Calculated properties

Calculations on monoclinic La4NiSn2 (P21/m) with DFT-r2SCAN yield a D(E_F) of 0.60 per eV per atom.
With DFT-r2SCAN, we obtain for CuAl (P213) a D(E_F) of 0.24 per eV per atom.
With DFT-r2SCAN, we obtain for cubic ScPd7 (Fm-3m) a D(E_F) of 0.89 per eV per atom.
With DFT-r2SCAN, we obtain for tetragonal Ca2RuGaN (P4/mmm) a D(E_F) of 0.27 per eV per atom.
Calculations on monoclinic Ba8CuGa2 (C2/m) with DFT-r2SCAN yield a D(E_F) of 0.63 per eV per atom.
With DFT-r2SCAN, we obtain for monoclinic Ca8PdGa2 (C2/m) a D(E_F) of 0.72 per eV per atom.
With DFT-r2SCAN, we obtain for monoclinic MgAg2Au8 (C2/m) a D(E_F) of 0.25 per eV per atom.
Calculations on orthorhombic TiAsS (Immm) with DFT-r2SCAN yield a D(E_F) of 0.15 per eV per atom.